ωB97X-D3(BJ) gives gaseous Ru(SiH2Cl)Cl(CO)4 an electric dipole moment of 3.99 D.
PBE0-D3(BJ) predicts that gaseous ScCl3(NCMe) (NCMe: acetonitrile) has a molecular dipole moment of 9.95 D, an orbital energy of the HOMO of -8.29 eV, a calculated HOMO–LUMO gap of 6.28 eV, a zero-point vibrational energy of 132.8 kJ mol⁻¹, an entropy at 298 K and standard pressure of 437 J/(mol K) and a harmonic ν̃ of the most intense IR band of 454 1/cm.